scheelite-type barium molybdate (space group I4_1/a), In substituting for Mo, substituted fraction x = 1/4 by PBEsol → substitution energy E_sub 10.11 eV
Ti4Cu3Ag3 (space group Amm2) by HISS (remark: not the ground state) → theoretical electronic band gap 0.00 eV
Ti7Ni6 (space group R-3m) by PBEsol → formation enthalpy -0.39 eV per atom
AlBAs2 (space group R3m) by r2SCAN → formation enthalpy -0.14 eV per atom
ZrTeHI (space group R3m), two-dimensional structure, number of layers: 1 by r2SCAN (remark: doubtful) → electron affinity χ 2.74 eV
Cr3Ge (space group Pm-3n), Cd substituting for Ge, substituted fraction x = 1/8 by HSE03 → electronic density of states near the Fermi level (within about 0.4 eV) 0.594 states/eV per atom
MgMnAu2, thin film exposing the (110) face, ~9 Å thick by r2SCAN → theoretical electronic band gap 0.00 eV
Mg4Ag5Zn (space group P4/mmm), (110) face, 9.2 Å slab by vdW-DF-cx (remark: doubtful: it includes the strain energy of another functional's geometry) → surface energy per unit area 1.21 J/m2
MgO (magnesium oxide) (space group P6_3mc) by SevenNet-l3i5 (machine-learned potential) → formation enthalpy -2.61 eV per atom; vs expt.: MgO (Fm-3m): formation enthalpy = -601.6 kJ/mol
HfPtSe3Te (space group P1) by r²SCAN+D3(BJ) → theoretical electronic band gap 0.00 eV
Cs2SeF4Cl2 (space group I4/m), (101) face, 11.6 Å slab by PBEsol → electron affinity χ 2.94 eV
NaCaP (space group F-43m), (110) surface, 19.0 Å film by r2SCAN → VBM depth below vacuum 3.94 eV
Y2CuAl3 (space group P3m1), (11-20) face, 6.6 Å slab by r²SCAN+D3(BJ)-ATM → workfunction 3.90 eV
MnCo4Al3 (space group R-3m) by HISS → electronic density of states near the Fermi level (within about 0.4 eV) 0.395 states/eV per atom, spin polarisation in the vicinity of the Fermi level -40.42 %, largest single-site spin moment (m_max) 3.771 μ_B
SrS3 (strontium trisulfide) (space group Aea2) by r2SCAN → mean atomic volume 25.2 Å³ per atom
HfTaV2S8 (space group P2/m), sheet, 2 layers by r²SCAN+D3(BJ) → theoretical electronic band gap 0.00 eV
CaZnGa3 (space group I4mm), (100) face, 8.3 Å slab by OFR2 → electronic density of states near the Fermi level (within about 0.2 eV) 0.448 states/eV per atom
Sr2MgNiIn6 (space group P-3m1) by SevenNet-0 (machine-learned potential) → formation enthalpy -0.33 eV per atom
Y6In2NO (space group Fm-3m) by HSE06 → electronic density of states near the Fermi level (within about 0.4 eV) 0.404 states/eV per atom, GH 64.11 GPa, polycrystalline Young's modulus (Hill) 155.1 GPa, elastic modulus C11 172.1 GPa, elastic modulus C12 47.28 GPa, elastic modulus C44 65.25 GPa
Tl5InS4 (space group C2/m), two-dimensional structure, 2L by HSEsol → theoretical minimum direct band gap 1.446 eV
Cs2MnBr6 (space group Fm-3m), Nb substituting for Mn, substituted fraction x = 1/4 by r2SCAN → cell length a 10.77 Å, average bond length at the dopant site (6 nearest neighbors) 2.536 Å, ΔV/V (per-atom volumes) 0.620 %
Sn3GeSi2 (space group Cm), In substituting for Sn (site 2 of 6), substituted fraction x = 1/18 by optB86b-vdW → theoretical occupied-unoccupied gap 0.000 eV
LaIrIn4 (space group Pmma) by HSE06 → theoretical electronic band gap 0.00 eV
Mg4SnSeS2Te2 (space group Pm) by r2SCAN → average nearest-neighbor distance around S (CN = 6) 2.739 Å, average nearest-neighbor distance around Se (CN = 6) 2.828 Å
Ti2CrMnO8 (space group Cm) by PET-OMat-S (machine-learned potential) → GH 59.81 GPa, polycrystalline Young's modulus (Hill) 159.9 GPa, maximum phonon frequency at Γ (simulation cell) 815.8 cm^-1, mixing energy relative to Cr3MnO8 and Ti3MnO8 in the Cm structure -6.274 meV atom⁻¹, isotropic Poisson ratio (VRH) 0.337, longitudinal sound velocity vl (polycrystalline) 7.933 km s⁻¹
TaPd2 (space group Immm), Ti substituting for Ta, substituted fraction x = 1/9 by HSE06 → electronic density of states near the Fermi level (within about 0.4 eV) 0.467 states/eV per atom
Zn3STe2 (space group Imm2), (100) face, 12.4 Å slab by BEEF-vdW → theoretical minimum direct band gap 1.798 eV
Mn2Fe2Pd3Ni (space group F222) by BEEF-vdW → electronic density of states near the Fermi level (within about 0.4 eV) 0.950 states/eV per atom, spin polarisation in the vicinity of the Fermi level -54.16 %, largest single-site spin moment (m_max) 3.588 μ_B
CdAt2 (space group R-3m), sheet, 4 layers by TASK → VBM depth below vacuum 6.13 eV
WMoSSe3 (space group P21/m), sheet, 2 layers by r²SCAN+D3(BJ) → energy of cleavage 0.47 J/m2
SnGe (space group P63/mmc), (0001) surface, 14.1 Å film, hydrogen-capped by HSE06 → theoretical minimum direct band gap 0.413 eV
La6CN2O3 (space group C2/m), neutral missing La atom (next to 2 C, 1 N and 3 O), 36-atom cell, chemical potentials of the pure elements by r2SCAN → formation energy 3.51 eV